Calculated properties

r²SCAN+rVV10 gives tetragonal HfZrGe2SbTe (P4/nmm) a volume of 21.6 Å³ per atom.
r2SCAN predicts that monoclinic PrAgSe2 (P2_1/c) has a density of 6.76 g/cm³ and an energy above competing phases of 0 meV/atom.
HSE06 gives Nd3PmPa4O16 (P-4m2) (remark: 4f levels left out) a calculated band gap of 4.39 eV.
r2SCAN gives tetragonal Hf5Si3 (I4/mcm) a net magnetic moment of 0.00 μB per atom.
vdW-DF-cx predicts that orthorhombic Bi2SeS3 (Cmc2_1) has a density of 6.60 g/cm³.
r2SCAN gives tetragonal CsScReIr4As2 (P4/mmm) a mean surface energy of the equilibrium shape of 0.66 J/m², a share of the equilibrium shape on its main form of face of 56 %, a flatness of the equilibrium shape of 3.33, an elongation of the equilibrium shape of 1, a sphericity of the equilibrium shape of 0.74 and a formation energy of a 5 nm particle of -0.311 eV per atom.
r²SCAN+rVV10 gives a (130) slab of monoclinic BeF2 (beryllium difluoride) (C2/m) a surface energy of 0.25 J/m².
r2SCAN gives cubic Pt6CuGe (Fm-3m) a formation energy of -0.19 eV per atom.